Simulation summary

| crystal | case | method | remark | Ru 3d5/2 binding energy (referenced to the Fermi level, calibrated to one measured line) [eV] | Ru 3d5/2 core-level shift with respect to the substrate line [eV] |
|---|---|---|---|---|---|
| Ru(0001) (clean surface) | surface Ru atom (bonded to H and 9 Ru; level with the adsorbate-free surface's top heavy atom) beside reacted EtI (split into C2H5 (on Ru) and I (on Ru)), 0.99 nm⁻² coverage | PBEsol ΔSCF on r²SCAN+rVV10 geometries | its lab check passed, but had no case like this; other products may be lower | 279.69 | -0.30 |